Calculated properties

At the DFT-LDA level, hexagonal CsBC (P6$_{3}$/mmc, No. 194) (remark: doubtful) shows a refractive index at 589 nm of 2.981 and a refractive index at 193 nm of 2.495.
At the DFT (PBEsol) level, tetragonal Sn$_{3}$Si$_{7}$ (I-4m2, No. 119) (at 1.5 gigapascals) shows a volume of 23.3 Å³ per atom.